initially bare amorphous HfO2, after adsorbing 2.5 HCl per nm², 1.20 nm² cell by r2SCAN+rVV10 (remark: a rebuilt layer, which a real surface needn't reach; one patch of a glass that a learned potential made) -> Ev of the slab's upper half relative to E_vac -6.92 eV, CBM of the slab's upper half vs. vacuum -2.69 eV